Simulation summary

LiGaRh4O8 (F-43m) was studied in r²SCAN, where its average voltage for complete lithium deintercalation equals 3.99 V.
Within r2SCAN+U, LiZn2V3O8 (C2/m) is found to have an average voltage for complete lithium deintercalation of 3.64 V.